Simulation summary

| crystal | symmetry | method | volume [Å³/atom] |
|---|---|---|---|
| monoclinic BiGe2SbTe5 | Cm, #8 | hybrid DFT (HSE06) | 32.3 |